r2SCAN on r2SCAN+rVV10 geometries predicts that one Ar atom in a-AlN (remark: not checked against measurements; a learned potential made the glass; in some cells a lower path may be missing, or one of the path's saddles is unconfirmed, so the barrier may be too low) has an overall permeation barrier along the optimal minimum-energy path (MEP) through the glass, referenced to the isolated gas species (5-cell median) of 7.60 eV.